First-principles data

r2SCAN+U run on cubic Ag3Co4O12Sr in Im-3 finished: site moments (Co) = 1.87 μB, site moments (O) = -0.08 μB